Computed values

[PBEsol] Co on the Al site at the Σ3 (111)[1-10] symmetric tilt grain boundary of CsCl-type NiAl, with 1.76 solute atoms per square nanometre (remark: not checked against measurements): segregation energy from the same sort of site in bulk NiAl (negative if bound) (most stable site) = -0.07 eV